First-principles data

The reaction Al (second layer) + Ge (top layer) → Al (top layer) + Ge (second layer) (direct exchange between the top two layers; the two bonded atoms swap places directly, with no adatom or vacancy to help) on clean Si(001)-2×1, with its top layer of Ge (2.36 nm² cell) was studied in transition-state theory on rev-vdW-DF2//r2SCAN+rVV10 (remark: not checked against measurements), where its common logarithm of the rate constant in s⁻¹ for going from an intermediate over the barrier at 400 °C equals 6.9, its common logarithm of the rate constant in s⁻¹ for going from an intermediate over the barrier at 600 °C equals 8.5, its common logarithm of the rate constant in s⁻¹ for going from an intermediate over the barrier at 800 °C equals 9.5 and its common logarithm of the rate constant in s⁻¹ for going from an intermediate over the barrier at 1000 °C equals 10.1. Within transition-state theory on r2SCAN+rVV10, the reaction O-H* + SiCl4 → O-SiCl3* + HCl (first ligand exchange) on α-cristobalite SiO<sub>2</sub>(101) with single silanols (one OH per surface Si) at 4.9 per nm² (in-plane supercell area 1.63 nm²) (remark: this method missed its lab check on barriers) is found to have a log₁₀ of the first-order rate constant for reaction from the adsorbed state, in s⁻¹, at 300 °C of 3.9 and a log₁₀ of the first-order rate constant for reaction from the adsorbed state, in s⁻¹, at 400 °C of 5.0. The reaction SiH2Cl2(g) → SiHCl2* + H* (dissociative adsorption) at the two atoms of one dimer (bare Si and bare Si) on clean Si(001)-(2×1) with one P atom in the nearest equivalent top-layer site not bonded to the reaction site (in-plane supercell area 2.36 nm²) was studied in transition-state theory on HSE06-D3(BJ)//r2SCAN+rVV10 (remark: r2SCAN+rVV10 missed its lab check on barriers), where its log₁₀ of the first-order rate constant for reaction from the adsorbed state, in s⁻¹, at 800 °C equals 10.2 and its log₁₀ of the first-order rate constant for reaction from the adsorbed state, in s⁻¹, at 1000 °C equals 10.4. Within transition-state theory on RPBE//r2SCAN+rVV10, the reaction H* + H* → H2(g) (recombinative desorption) at the two atoms of one dimer (Ge-H and Ge-H) on H-terminated Si<sub>0.75</sub>Ge<sub>0.25</sub>(001)-(2×1) at the in-plane lattice parameter of Si (−1.0% strain) (in-plane supercell area 2.36 nm²) (remark: r2SCAN+rVV10 missed its lab check on barriers; one random arrangement of the alloy) is found to have a common logarithm of the reaction rate constant over the barrier (s⁻¹) at T = 400 °C of -1.2, a common logarithm of the reaction rate constant over the barrier (s⁻¹) at T = 600 °C of 2.2, a common logarithm of the reaction rate constant over the barrier (s⁻¹) at T = 800 °C of 4.4 and a common logarithm of the reaction rate constant over the barrier (s⁻¹) at T = 1000 °C of 5.9. The reaction H* + H* → H2(g) (recombinative desorption) at an adatom and the nearest rest atom (N-H and Al-H) on H-covered AlN(0001)-2×2 with N adatoms (A<sub>cell</sub> = 1.00 nm²) was studied in transition-state theory on HSE06-D3(BJ)//r2SCAN+rVV10 (remark: r2SCAN+rVV10 missed its lab check on barriers), where its decadic logarithm of the unimolecular rate constant in s⁻¹ for barrier crossing at 1100 °C equals 2.6, its decadic logarithm of the unimolecular rate constant in s⁻¹ for barrier crossing at 1350 °C equals 4.3 and its decadic logarithm of the unimolecular rate constant in s⁻¹ for barrier crossing at 1600 °C equals 5.5. Within transition-state theory on HSE06-D3(BJ)//r2SCAN+rVV10, the reaction Si-H* + SiH2Cl2 → Si-SiH2Cl* + HCl (ligand exchange on a hydrogen-ended surface) on Si0.5Ge0.5(100)-(2×1), with one H on each dimer atom (1.22 nm² cell) (remark: not checked against measurements; one random arrangement of the alloy) is found to have a log₁₀ of the first-order rate constant for reaction from the adsorbed state, in s⁻¹, at 300 °C of -2.9 and a log₁₀ of the first-order rate constant for reaction from the adsorbed state, in s⁻¹, at 400 °C of -0.5. Within transition-state theory on rev-vdW-DF2//r2SCAN+rVV10, the reaction C5H5* → C5H4* + H* (ligand's decomposition on a metal; following CpH → C5H5* + H) on clean (110) surface of Mo (in-plane supercell area 1.12 nm²) is found to have a common logarithm of the reaction rate constant over the barrier (s⁻¹) at T = 100 °C of 3.3, a common logarithm of the reaction rate constant over the barrier (s⁻¹) at T = 200 °C of 5.5, a common logarithm of the reaction rate constant over the barrier (s⁻¹) at T = 300 °C of 6.9 and a common logarithm of the reaction rate constant over the barrier (s⁻¹) at T = 400 °C of 7.9. Within transition-state theory on HSE06-D3(BJ)//r2SCAN+rVV10, the reaction SiHCl3(g) → SiHCl2* + Cl* (dissociative adsorption; the two halves go to the two atoms of one dimer) at whichever two nearby dimer atoms give the lowest path (bare Si and bare Si) on clean strained Si(001)-(2×1), ε<sub>∥</sub> = −1.5% (in-plane supercell area 2.29 nm²) (remark: r2SCAN+rVV10 missed its lab check on barriers) is found to have a log₁₀ of the first-order rate constant for reaction from the adsorbed state, in s⁻¹, at 800 °C of 11.2 and a log₁₀ of the first-order rate constant for reaction from the adsorbed state, in s⁻¹, at 1000 °C of 11.3.